DFT results

formula & case & theory & remark & force pulling the fragment of 1 Al and 1 Cl back (at 5.74 fs) [eV/Å] & force pulling the fragment of 1 Al and 1 Cl back (at 11.6 fs) [eV/Å] & force pulling the fragment of 1 Al and 1 Cl back (at 17.66 fs) [eV/Å] & force pulling the fragment of 1 Al and 1 Cl back (at 24 fs) [eV/Å] & force pulling the fragment of 1 Al and 1 Cl back (at 30.71 fs) [eV/Å] & force pulling the fragment of 1 Al and 1 Cl back (at 39.05 fs) [eV/Å] \\
\hline
restructured form of amorphous Al$_{2}$O$_{3}$ with OH, subsequently with OH swapped for Cl at 5.4/nm² & recoil ejection of AlCl from the surface, kick along the outward normal to the group fragment of 1 Al and 1 Cl as a whole with ligands that it shared with its neighbours, which has 3 Al-O and 1 Cl-Al bonds to the surface and whose Al lies 3.80 Å below the highest atom, 1.11 nm² cell at 0 K, one trajectory after a recoil of 28.84 eV & r2SCAN molecular dynamics & a learned potential made the glass & 5.61 & 7.02 & 6.88 & 6.26 & 5.36 & 2.86 \\